When La₂MnTiO₆ (lanthanum manganese titanium oxide) (space group Fm-3m) is calculated with DFT-PBEsol, the density is 7.004 g/cm³, the mean distance to the nearest neighbour is 2.066 Å, the lattice constant a is 7.674 Å and the mean distance from the Mn site to its 6 nearest neighbours is 1.899 Å.
We ran DFT-PBEsol on Ba₂ZrTiO₆ (barium zirconium titanium oxide) (space group P4/mmm) (+1% biaxial (100) strain at constant perpendicular cell length) (remark: doubtful) and found that its hole mass (harmonic mean over directions) is 1.179 m_e.